Q: What does transition-state theory on optB88-vdW//r2SCAN+rVV10 give for the reaction [C2H5O]* + Ru(tmm)(CO)3 → [C2H5O]Ru(tmm)(CO)2* + CO (Ru(tmm)(CO)3 = tricarbonyl(trimethylenemethane)ruthenium) at a full inhibitor layer of ethanol (bound by EtOH → C2H5O* + ½ H2; 4.2 per nm²), less one molecule per cell, on clean Pt(111) (1.67 nm² surface unit cell, gas-phase pressure of 10 Pa) (remark: not checked against measurements; with estimated vibrations)?
A: The log10 of the rate constant from the adsorbed state in s⁻¹ at 250 °C is -4.6.

Task: estimate the transition-state theory on optB88-vdW//r2SCAN+rVV10 result for the reaction Mo(NtBu)2(NMe2)2 → Mo(NtBu)2(NMe2)* + NMe2* (Mo(NtBu)2(NMe2)2 = bis(tert-butylimido)bis(dimethylamido)molybdenum) at a full inhibitor layer of bis(dimethylamino)dimethylsilane (bound by SiMe2(NMe2)2 → SiC6H17N2* + ½ H2; 2.0 per nm²) on clean Mo(110) (1.54 nm² surface unit cell, gas-phase pressure of 10 Pa) (remark: not checked against measurements; a higher saddle may lie on the way; an unconfirmed saddle; the inhibitors move aside, over an unknown barrier; with estimated vibrations).
Answer: log10 of the rate constant from the adsorbed state in s⁻¹ at 250 °C -23.7

Q: What does transition-state theory on optB88-vdW//r2SCAN+rVV10 give for the reaction C5H13O2Si* + H2O → C5H14O3Si + H* at a full inhibitor layer of trimethoxy(propyl)silane (bound by Si(nPr)(OMe)3 + H* → SiC5H13O2* + CH4O; 2.0 per nm²) on a-TiO2 with a surface OH coverage of 4.1 per nm² (1.46 nm² surface unit cell, gas-phase pressure of 10 Pa) (remark: r2SCAN+rVV10 missed its lab check on layers' densities and losses; one patch of a glass that a learned potential made; the reference surface relaxed to a lower form)?
A: The log10 of the rate constant from the adsorbed state in s⁻¹ at 250 °C is -2.7.

Q: What does transition-state theory on optB88-vdW//r2SCAN+rVV10 give for the reaction Hf(NMe2)4 → Hf(NMe2)3* + NMe2* (Hf(NMe2)4 = tetrakis(dimethylamido)hafnium) at a full inhibitor layer of butanal (bound by butanal → C4H7O* + H*; 3.8 per nm²), less one molecule per cell, on clean C54-TiSi2(001) surface (1.57 nm² surface unit cell, gas-phase pressure of 10 Pa) (remark: not checked against measurements; from a constrained structure, not a true saddle; the inhibitors move aside, over an unknown barrier; the slab has a lower form; with estimated vibrations)?
A: The log10 of the rate constant from the adsorbed state in s⁻¹ at 250 °C is -11.8.

Q: What does transition-state theory on rev-vdW-DF2//r2SCAN+rVV10 give for the reaction Ru(dmbd)(CO)2* + H2 → Ru(dmbd)(CO)(H2)* + CO on β-Si3N4(0001) with 6.0 OH and 6.0 NH per nm², carrying the product of Ru(dmbd)(CO)3 → Ru(dmbd)(CO)2* + CO (1.50 nm² surface unit cell, gas-phase pressure of 10 Pa) (remark: not checked against measurements; the adsorbed and transition states count from slightly different forms of the surface; the reference surface relaxed to a lower form; the slab has a lower form)?
A: The log10 of the rate constant from the adsorbed state in s⁻¹ at 250 °C is -5.0.

Q: What does transition-state theory on rev-vdW-DF2//r2SCAN+rVV10 give for the reaction O-H* + MoO2Cl2 → O-MoO2Cl* + HCl at a full inhibitor layer of ethanol (bound by EtOH + OH* → C2H5O* + H2O; 5.9 per nm²) on a-HfO2 with a surface OH coverage of 6.7 per nm² (1.19 nm² surface unit cell, gas-phase pressure of 10 Pa) (remark: not checked against measurements; a surface atom is drawn up, over an unknown barrier; from a constrained structure, not a true saddle; one patch of a glass that a learned potential made; the true top may be higher; with estimated vibrations)?
A: The log10 of the rate constant from the adsorbed state in s⁻¹ at 400 °C is 4.1.

Task: estimate the transition-state theory on rev-vdW-DF2//r2SCAN+rVV10 result for the reaction O-H* + HfCl4 → O-HfCl3* + HCl at a full inhibitor layer of butylphosphonic acid (bound by BuPO3H2 + OH* → PC4H10O3* + H2O; 4.5 per nm²) on hydroxylated m-ZrO2(-111) slab carrying 4.5 bridging OH per nm² (1.33 nm² surface unit cell, gas-phase pressure of 10 Pa) (remark: not checked against measurements; from a constrained structure, not a true saddle; the reference layer relaxed to a lower form; with estimated vibrations).
Answer: log10 of the rate constant from the adsorbed state in s⁻¹ at 250 °C -32.9

Task: estimate the transition-state theory on optB88-vdW//r2SCAN+rVV10 result for the reaction SiMe3(NMe2) → SiMe3* + NMe2* (with further changes of bonds; SiMe3(NMe2) = (dimethylamino)trimethylsilane) on hydroxylated hexagonal La2O3(0001), with 10.0 OH per nm² (1.20 nm² cell, gas at 10 Pa) (remark: r2SCAN+rVV10 missed its lab check on sticking probabilities; the slab has a lower form; the surface has many forms, and lower ones may exist; with estimated vibrations).
Answer: log10 of the rate constant from the adsorbed state in s⁻¹ at 250 °C -0.3

Q: What does transition-state theory on optB88-vdW//r2SCAN+rVV10 give for the reaction BuSH → C4H9S* + H* (by C-H scission; BuSH = butanethiol) on clean Ru(0001) (1.01 nm² surface unit cell, gas-phase pressure of 10 Pa) (remark: r2SCAN+rVV10 missed its lab check on sticking probabilities; with estimated vibrations)?
A: The log10 of the rate constant from the adsorbed state in s⁻¹ at 250 °C is 7.2.

Q: What does transition-state theory on HSE06-D3(BJ)//r2SCAN+rVV10 give for the reaction O-H* + HfCp2Me2 → O-Hf(C5H5)Me2* + CpH (HfCp2Me2 = bis(cyclopentadienyl)dimethylhafnium) on methylated amorphous SiO2 with 2.8 Si-CH3/nm² and 1.4 OH/nm² (model of SiOCH) (1.45 nm² surface unit cell, gas-phase pressure of 10 Pa) (remark: r2SCAN+rVV10 missed its lab check on sticking probabilities; one patch of a glass that a learned potential made; the slab may have a lower form; with estimated vibrations)?
A: The log10 of the rate constant from the adsorbed state in s⁻¹ at 250 °C is -0.1.

Task: estimate the transition-state theory on HSE06-D3(BJ)//r2SCAN+rVV10 result for the reaction [C2H3O2]* + HfCl4 → Cl* + [C2H3O2]HfCl3* at a full inhibitor layer of acetic acid (bound by AcOH + OH* → C2H3O2* + H2O; 3.9 per nm²), less one molecule per cell, on amorphous Ta2O5 with 4.7 OH per nm² (1.27 nm² cell, gas at 10 Pa) (remark: not checked against measurements; from a constrained structure, not a true saddle; one patch of a glass that a learned potential made; the slab has a lower form; with estimated vibrations).
Answer: log10 of the rate constant from the adsorbed state in s⁻¹ at 250 °C 10.3

Q: What does transition-state theory on rev-vdW-DF2//r2SCAN+rVV10 give for the reaction Mo(NMe2)4 → Mo(NMe2)3* + NMe2* (with further changes of bonds; Mo(NMe2)4 = tetrakis(dimethylamido)molybdenum) on (0001) surface of wurtzite CoO bearing 5.7 bridging OH groups per square nanometre, representing cobalt native oxide (1.40 nm² surface unit cell, gas-phase pressure of 10 Pa) (remark: this method missed its lab check on sticking probabilities; an electron probably moves on adsorption; includes a rearrangement of the surface; its electronic state is in doubt; this method nearly closes the oxide's gap; with estimated vibrations)?
A: The log10 of the rate constant from the adsorbed state in s⁻¹ at 250 °C is 7.5.

Q: What does transition-state theory on rev-vdW-DF2//r2SCAN+rVV10 give for the reaction RuO4 → RuO4* (between the inhibitors) at a full inhibitor layer of butylphosphonic acid (bound by BuPO3H2 → PC4H10O3* + ½ H2; 5.4 per nm²), less one molecule per cell, on clean Cu(111) (1.48 nm² surface unit cell, gas-phase pressure of 10 Pa) (remark: not checked against measurements; from a constrained structure, not a true saddle; the adsorbed precursor is ionized, so this holds only at about one per cell; the inhibitors move aside, over an unknown barrier; the reference layer relaxed to a lower form; the top may be a constrained point on the way into the layer; with estimated vibrations)?
A: The log10 of the rate constant from the adsorbed state in s⁻¹ at 250 °C is 3.4.

Q: What does transition-state theory on optB88-vdW//r2SCAN+rVV10 give for the reaction SiPh(OMe)3 → SiPh(OMe)2* + OMe* (SiPh(OMe)3 = trimethoxy(phenyl)silane) on a-Al2O3 with a surface OH coverage of 7.2 per nm² (2.22 nm² surface unit cell, gas-phase pressure of 10 Pa) (remark: r2SCAN+rVV10 missed its lab check on sticking probabilities; one patch of a glass that a learned potential made; the slab has a lower form; with estimated vibrations)?
A: The log10 of the rate constant from the adsorbed state in s⁻¹ at 250 °C is 1.2.

Task: estimate the transition-state theory on optB88-vdW//r2SCAN+rVV10 result for the reaction Mo(NMe2)4 → Mo(NMe2)3* + NMe2* (Mo(NMe2)4 = tetrakis(dimethylamido)molybdenum) at a full inhibitor layer of bis(dimethylamino)dimethylsilane (bound by SiMe2(NMe2)2 → SiC4H12N* + C2H6N*; 1.3 per nm²) on clean W(110) (1.48 nm² surface unit cell, gas-phase pressure of 10 Pa) (remark: not checked against measurements; the inhibitors move aside, over an unknown barrier; with estimated vibrations).
Answer: log10 of the rate constant from the adsorbed state in s⁻¹ at 250 °C -15.7

Task: estimate the transition-state theory on HSE06-D3(BJ)//r2SCAN+rVV10 result for the reaction PCl3 → PCl2* + Cl* (opening one of the surface's Si-Si bonds) on H-passivated Si(110) with a single H bonded to every outermost Si atom (1.25 nm² surface unit cell, gas-phase pressure of 10 Pa) (remark: r2SCAN+rVV10 missed its lab check on sticking probabilities; with estimated vibrations).
Answer: log10 of the rate constant from the adsorbed state in s⁻¹ at 250 °C -11.7